Calculations on H4TeY2 in R-3m with r²SCAN+D3(BJ) (remark: doubtful) yield an electron effective mass m* of 1.14 m_e.